First-principles data

[G0W0 with spin-orbit coupling] pyrite-type MgSe₂: computed E_gap = 3.23 eV